First-principles data

Mg<sub>4</sub>TeSe<sub>3</sub> (Pm-3m), +2% biaxial strain in the (111) plane by r²SCAN -> total energy per atom referenced to zero strain 7.026 meV per atom, mean in-plane stress σ<sub>∥</sub> (positive = tensile) 2.475 GPa
CaWO4 (P2/c), -0.8% biaxial strain in the (100) plane by vdW-DF-cx -> total energy per atom referenced to zero strain 0.934 meV per atom, mean in-plane stress σ<sub>∥</sub> (positive = tensile) -1.520 GPa
Cd<sub>4</sub>HgSeTe<sub>4</sub> (I-4), +2.4% uniaxial strain along [110] by GGA-PBEsol -> total energy per atom referenced to zero strain 1.934 meV per atom, uniaxial normal stress (compression negative) 0.799 GPa
Ba<sub>2</sub>HgO<sub>2</sub>Br<sub>2</sub> (C2/m), +2.4% uniaxial strain along [001], other dimensions held by SevenNet-l3i5+D3(BJ) (machine-learned potential) -> total energy per atom referenced to zero strain 2.516 meV per atom, uniaxial normal stress (compression negative) 1.210 GPa
Al<sub>2</sub>GaB<sub>2</sub>P<sub>5</sub> (Cm), +3% uniaxial strain along [010] by LDA -> total energy per atom referenced to zero strain 7.833 meV per atom, uniaxial normal stress (compression negative) 5.086 GPa
orthorhombic MgSiN2 (Pna21), +1.6% biaxial strain in the (001) plane by PET-OMAD-S (machine-learned potential) -> total energy per atom referenced to zero strain 6.357 meV per atom, mean in-plane stress σ<sub>∥</sub> (positive = tensile) 5.824 GPa
beta-cristobalite SiO2 (I-42d), +3% uniaxial strain along [100], other dimensions held by mBEEF -> total energy per atom referenced to zero strain 4.231 meV per atom, uniaxial normal stress (compression negative) 3.228 GPa
AuS (gold monosulfide) (C2/m), -2.25% biaxial strain in the (100) plane by LDA (remark: doubtful: it relaxed to a cell whose proportions differ from the given one's by over 8%) -> total energy per atom referenced to zero strain 4.699 meV per atom, mean in-plane stress σ<sub>∥</sub> (positive = tensile) -1.874 GPa
Li<sub>2</sub>O (lithium oxide) (Fm-3m), +4.5% shear strain between [001] and [110] by OFR2 -> total energy per atom referenced to zero strain 3.172 meV per atom, σ<sub>shear</sub> 3.253 GPa
half-Heusler ZrCoAs, -2.4% biaxial strain in the (001) plane by r²SCAN -> total energy per atom referenced to zero strain 20.87 meV per atom, mean in-plane stress σ<sub>∥</sub> (positive = tensile) -8.779 GPa
SrMg3SnN4 (Cm), +0.75% biaxial strain in the (001) plane by SevenNet-0 (machine-learned potential) -> total energy per atom referenced to zero strain 0.774 meV per atom, mean in-plane stress σ<sub>∥</sub> (positive = tensile) 1.107 GPa
RbCO<sub>3</sub> (R-3c), -3.6% biaxial strain in the (11-20) plane, other dimensions held by GGA-PBEsol -> total energy per atom referenced to zero strain 5.736 meV per atom, mean in-plane stress σ<sub>∥</sub> (positive = tensile) -1.435 GPa